PBEsol ΔSCF on r2SCAN geometries gives a P-on-In antisite defect in zincblende indium(III) phosphide (charge +2, atom: P with 4 P at 2.25 Å, part of the defect) (remark: such values missed their lab check, which had only other elements; one k-point can split like atoms by about 0.3 eV; less sure, as charge may have moved towards the hole) a core-level P 2p binding-energy shift (relative to the perfect crystal) of 3.38 eV.